DFT results

monoclinic HfS3 in P2_1/m, under biaxial strain of +4.5% in the (001) plane
functional: SevenNet-l3i5+D3(BJ) (machine-learned potential)
energy relative to the unstrained cell: 23.40 meV/atom
mean in-plane stress, positive in tension: 4.027 GPa

rhombohedral NaGdSSe in R3m, under biaxial strain of +3% in the (0001) plane
functional: PBE
largest spin moment on one atom: 6.925 μB

orthorhombic FeBiCl in Pmn2_1
functional: SevenNet-l3i5 (machine-learned potential)
bulk modulus: 42 GPa

tetragonal Ni3Al2 in P4/mmm, under biaxial strain of +2.25% in the (001) plane
functional: PBE
net moment: 0.02 μB per atom

tetragonal ordered In0.5Al0.5P in P-4m2, under uniaxial strain of +1% in the [001] direction, other dimensions fixed
functional: GFN1-xTB (tight binding)
energy relative to the unstrained cell: 0.666 meV/atom
uniaxial stress, positive in tension: 0.894 GPa

rhombohedral CuSbC2O6 in R-3, 3 GPa
functional: PBEsol
remark: doubtful
mean electron mass: 1.63 electron masses

hexagonal W5Ge3 in P6_3/mcm
functional: PBE
energy of formation: 0.31 eV per atom

tetragonal P2OSe2 in P4/nmm, at the lattice parameters of As2OSe2
functional: HSE06
calculated band gap: 0.00 eV